Calculated properties

Q: What does DD-r²SCAN give for Au on Hf's site in monoclinic HfO2 in P21/c (net spin 1 μB at charge -4 and 0 μB at charge -5) (remark: it has rearranged away from the named sites; one charge is never the lowest (negative U); an unsure charge correction; such values missed their lab check)?
A: The relaxation energy (charge -4, from the geometry of charge -5) is 1.21 eV, the Huang Rhys factor (charge -4, from the geometry of charge -5) is 54, the effective phonon energy (charge -4, along the -4/-5 configuration coordinate) is 18 meV, the relaxation energy (charge -5, from the geometry of charge -4) is 1.48 eV, the Huang Rhys factor (charge -5, from the geometry of charge -4) is 59 and the effective phonon energy (charge -5, along the -4/-5 configuration coordinate) is 21 meV.